Calculated properties

| Formula | Space group | Case | Theory | Remark | Result |
|---|---|---|---|---|---|
| ErCoC | P4_2/mmc | -0.8% axial strain in the [100] direction | PBEsol | - | spin polarization near EF -75.36 %; largest atomic spin magnetic moment 2.673 μ_B; uniaxial tensile stress (negative in compression) -2.809 GPa |
| HfZrB | C2/m | - | r2SCAN | - | density 9.329 g/cm3; nearest-neighbor distance averaged over all atoms 2.472 Å |
| Mg3AuAg2 | P4/mmm | - | SevenNet-0 (machine-learned potential) | - | volume 18.5 A^3/atom |
| Ti2V2C3 | R3m | +2% equibiaxial strain in (0001) | PET-OMat-S (machine-learned potential) | - | strain energy Es 11.36 meV/atom; average in-plane stress (tensile positive) 8.101 GPa |
| BaRu2Ge2 | Fddd | +3% equibiaxial strain in (010) | r2SCAN | - | volume 22.4 A^3/atom |
| Li2KICl2 | I-42m | - | HSE06 | doubtful | harmonic average of the effective mass of holes over crystal directions 2.244 m₀ |
| Mg8Cu5AuGe2 | C2/m | at a pressure of 8 GPa | SevenNet-0 (machine-learned potential) | doubtful: it relaxed to a cell whose proportions differ from the given one's by over 8% | volume 15.3 A^3/atom |
| VS2H | R3m | +3% axial strain in the [1-100] direction | LDA | - | computed band gap Eg 0.87 eV |
| Fe5Pt6Ni | Cmmm | - | EAM (force field) | - | min. optical phonon freq. at Γ (imag. as negative) 68.59 cm-1 |
| C22H10Cl4N2 | P-1 | - | HSE06+D3 | - | computed band gap Eg 2.10 eV |
| Cr2Co3Sn2 | R3m | - | PBEsol | - | volume 14.0 A^3/atom |
| La4Ru3Cu | Pmm2 | - | optB88-vdW | doubtful: it includes the strain energy of another functional's geometry | E_form -0.19 eV/atom |
| TiCoNiAl | P42/mmc | - | r2SCAN | - | DOS near EF (about ±0.4 eV) 0.750 states/eV per atom |
| Ca2Fe2N3 | C2/m | -2.4% axial strain in the [010] direction | SCAN+rVV10 | - | DOS near EF (about ±0.2 eV) 0.646 states/eV per atom |
| C4H5Cl3O3 | P-1 | at a pressure of 6 GPa | PET-MAD-S 1.6+D3(BJ) (machine-learned potential) | - | volume 9.8 A^3/atom |
| HfTi2Pd4Sb4 | Ama2 | - | HSE12 | - | computed band gap Eg 1.05 eV |
| AgAlSe2 | R3m | - | PBEsol+D3(BJ) | - | DOS near EF (about ±0.2 eV) 0.129 states/eV per atom |
| Y3Pd2Cd | P4/mmm | - | SevenNet-0 (machine-learned potential) | without LO-TO splitting | highest Γ-point phonon frequency 162 cm-1 |
| PuRh3 | Pm-3m | +2.4% equibiaxial strain in (111) | PET-OMat-S (machine-learned potential) | - | strain energy Es 16.18 meV/atom; average in-plane stress (tensile positive) 6.306 GPa |
| Ga4TeSeS2 | - | 2D sheet, εxx = +1.5%, other strain components zero, x ∥ shortest lattice vector | PBEsol | doubtful | E_vac − E_VBM 5.76 eV |
| NiCuPt | Imma | at a pressure of 4.5 GPa | HSE06 | - | computed band gap Eg 0.00 eV |
| C26H26S2 | P-1 | at a pressure of 4 GPa | rVV10 | - | electron effective mass 2.09 m₀ |
| W2Mo2CrN5 | P3m1 | +1.5% [0001] uniaxial strain, lateral dimensions fixed | TPSS | - | DOS near EF (about ±0.2 eV) 0.694 states/eV per atom |
| AgAlPbTe4 | I-4 | - | MACE-MPA-0 (machine-learned potential) | - | Hill shear modulus 6.65 GPa; Young's modulus E in the Hill approximation 18.00 GPa; C11 23.62 GPa; C12 17.79 GPa; C13 17.73 GPa; C33 31.59 GPa |